According to HSE06 with spin-orbit coupling, ScAl4P5 (Cmc21) has a difference between the direct and fundamental band gaps (HSE06+SOC) of 0.03 eV and a spin–orbit lowering of the HSE06 gap E_g of 0.01 eV.
According to r²SCAN, a Sc6FePd2(21-30) slab (P-62m, No. 189) has a surface formation energy of 1.25 J/m2.
At the r²SCAN level, CaMgAl2Si2N6 (P21) shows a formation energy from the elements of -1.47 eV atom⁻¹.
At the r²SCAN level, LiSrCaMg2ScN4 (P21/m, No. 11) shows a density ρ of 3.42 g/cm3, an energy relative to competing phases of 36 meV per atom and a cohesive energy per atom of 4.28 eV atom⁻¹.
At the HSEsol level, LuSc22MoSe24S24 (P1) shows a V/N of 20.8 Å^3/atom.
According to r²SCAN, NiIr2 (Immm, No. 71) has a shear modulus G of 170 GPa and a Young's modulus of 435 GPa.
According to r2SCAN+rVV10, a RhCuGa2(010) slab (P21, No. 4) has a surface formation energy of 1.62 J/m2.
At the r²SCAN level, Zr10Te11 (P3m1, No. 156) (spin polarisation off) shows a density ρ of 7.23 g/cm3, a cohesive energy per atom of 4.89 eV atom⁻¹ and a N(E_F) of 0.398 per eV per atom.
At the HSE level, K4Ba8SbAs3O4 (Pm, No. 6) shows a calculated E_g (with SOC) of 1.56 eV.
At the r2SCAN+rVV10 level, Ba6Sn7S20 (C2/c, No. 15) shows a net magnetic moment μ of 0.00 Bohr magnetons per atom.
According to r²SCAN, CoTeSe (Pca21, No. 29) has a density ρ of 7.62 g/cm3, an energy relative to competing phases of 27 meV per atom, a cohesive energy per atom of 3.40 eV atom⁻¹ and a N(E_F) of 0.29 per eV per atom.
At the r2SCAN+rVV10 level, Ti5Fe2Ru8Sn2Si3 (I4/mmm) shows a V/N of 13.6 Å^3/atom.